RPBE on r2SCAN geometries predicts that tantalum hopping between interstitial positions in W2N (I4_1/amd, tetragonal) (remark: not checked against measurements; the host's order may not be its lowest) has a true interstitial energy above the ground-state configuration on a host lattice site of 1.12 eV.
optB86b-vdW on r2SCAN geometries gives tungsten hopping between interstitial positions in Mo2C (Pbcn, orthorhombic) (a < c < b) (remark: not checked against measurements) a true interstitial energy above the ground-state configuration on a host lattice site of 0.29 eV.